formula  space group  case  measured  theory  remark  formation energy [eV/atom]
chalcopyrite AgAlS2  -  -  -  rSCAN  doubtful: it includes the strain energy of another functional's geometry  -0.9
Ta2NbN3  P-62m, No. 189  -  -  PET-OMat-S (machine-learned potential)  -  -1.1
hexagonal Na3Bi  P6_3/mmc, No. 194  -  formation enthalpy = -191 kJ/mol  PBEsol  -  -0.3
Pt2Pd4Si3  Amm2, No. 38  -  -  r²SCAN  -  -0.7
GaAl2PAs2  Imm2, No. 44  -  -  PBE  -  -0.5
NbO  Pm-3m  -  formation enthalpy = -419.66 kJ/mol (NaCl type with ordered vacancies, single crystal, 298.15 K, emf equilibria)  r²SCAN  -  -2.2
SnGeSi2O8  P1, No. 1  -  -  RPBE  doubtful: it includes the strain energy of another functional's geometry  -1.9
LaYSc2O6  Cm, No. 8  -  -  LDA  doubtful: it includes the strain energy of another functional's geometry  -3.8
BiAsSb2S6  Cm, No. 8  -  -  r²SCAN+D3(BJ)  -  -0.3
Al3GaAs4  P-43m, No. 215  -  -  PET-OMAD-S (machine-learned potential)  -  -0.4
SrAu5  P6/mmm  -  -  revPBE  doubtful: it includes the strain energy of another functional's geometry  -0.5
Pt2Ni3Cu  P2/m, No. 10  -  -  PET-OMat-S (machine-learned potential)  -  -0.1
YSc3AlN5  Imm2, No. 44  -  -  PET-MAD-S 1.6 (machine-learned potential)  -  -1.9
CsK3Ag2Bi2  Pm, No. 6  -  -  SevenNet-0 (machine-learned potential)  -  -0.3
Ca3P2O8  R-3m, No. 166  -  Ca3P2O8 (β (low-temperature form), R3c): formation enthalpy = -984.9 kcal/mol (298 K)  PBEsol+D3(BJ)  -  -3.0
Y2OTe2  P-6m2, No. 187  -  -  r²SCAN  doubtful: it includes the strain energy of another functional's geometry  -2.2
In2Ga4AsSb5  Pm, No. 6  -  -  PW91  doubtful: it includes the strain energy of another functional's geometry  -0.1
Co3NiGe2  Pm, No. 6  -  -  PBEsol  -  -0.3
HfZrO4  P212121  -  -  LDA  doubtful: it includes the strain energy of another functional's geometry  -3.9
Au2Cu3Al5  C2/m, No. 12  -  -  SevenNet-0 (machine-learned potential)  -  -0.3
Sn3Si4Ge7  Cm, No. 8  -  -  r²SCAN  doubtful: it includes the strain energy of another functional's geometry  0.1
PdNiSi2  P2_1/m, No. 11  -  -  PBEsol  -  -0.6
MgReN2  P6_3/mmc, No. 194  -  -  PBEsol  -  -0.4
In5GaP5Sb  P3m1, No. 156  -  -  optB88-vdW  doubtful: it includes the strain energy of another functional's geometry  -0.2
NaBiO2  C2/c, No. 15  -  -  PBE  -  -1.4
pyrochlore La2Hf2O7  Fd-3m  -  -  PBEsol  -  -3.7
LaGdY10  Cm  -  -  PBEsol  -  0.0
LuAgSe2  P2_12_12_1, No. 19  -  -  MACE-MPA-0 (machine-learned potential)  -  -1.2
TiVO4  P-42_1m, No. 113  -  -  PBEsol  -  -2.8
CdHg4Se4Te  Imm2, No. 44  -  -  r²SCAN  doubtful: it includes the strain energy of another functional's geometry  -0.3
HfVSe2Te2  Pm  sheet, 1 layer  -  PBE  doubtful: it includes the strain energy of another functional's geometry  -0.8
Bi3SbTe6  Cm  -  -  PET-OMat-S (machine-learned potential)  doubtful: it includes the strain energy of another functional's geometry  -0.2